[AMSET without the carriers' screening of phonons (r2SCAN's bands fitted to HSE06's, with spin-orbit coupling)] MgTe₃Zn₂ (space group Cc, No. 9): share of polar phonons in the pure crystal's scattering of holes at 900 K = 92 %, ratio of the best axis's peak power factor with holes at 900 K by AMSET to the worst axis's at that doping = 1.1, peak power factor with holes at 900 K by AMSET along the best axis = 14.4 μW/(cm K²), conductivity with 10¹⁹ holes per cm³ at 900 K by AMSET = 22 S/cm, mobility with 10¹⁹ holes per cm³ at 900 K by AMSET = 14 cm²/(V s)
[AMSET without the carriers' screening of phonons (r2SCAN's bands fitted to HSE06's, with spin-orbit coupling)] Co2Si-type GeSr₂: share of polar phonons in the pure crystal's scattering of holes at 900 K = 90 %, ratio of the best axis's peak power factor with holes at 900 K by AMSET to the worst axis's at that doping = 2.5, peak power factor with holes at 900 K by AMSET along the best axis = 7.6 μW/(cm K²), conductivity with 10¹⁹ holes per cm³ at 900 K by AMSET = 7 S/cm, mobility with 10¹⁹ holes per cm³ at 900 K by AMSET = 4 cm²/(V s)
[AMSET without the carriers' screening of phonons (r2SCAN's bands fitted to HSE06's, with spin-orbit coupling)] Cu₂MgSnTe₄ (space group I4̄2m, No. 121): share of polar phonons in the pure crystal's scattering of holes at 900 K = 85 %, ratio of the best axis's peak power factor with holes at 900 K by AMSET to the worst axis's at that doping = 1.1, peak power factor with holes at 900 K by AMSET along the best axis = 39.4 μW/(cm K²), conductivity with 10¹⁹ holes per cm³ at 900 K by AMSET = 81 S/cm, mobility with 10¹⁹ holes per cm³ at 900 K by AMSET = 50 cm²/(V s)
[AMSET without the carriers' screening of phonons (r2SCAN's bands fitted to HSE06's, with spin-orbit coupling)] MgTe₄Zn₃ (space group I4̄2m, No. 121): share of polar phonons in the pure crystal's scattering of holes at 900 K = 93 %, ratio of the best axis's peak power factor with holes at 900 K by AMSET to the worst axis's at that doping = 1.1, peak power factor with holes at 900 K by AMSET along the best axis = 16.4 μW/(cm K²), conductivity with 10¹⁹ holes per cm³ at 900 K by AMSET = 23 S/cm, mobility with 10¹⁹ holes per cm³ at 900 K by AMSET = 14 cm²/(V s)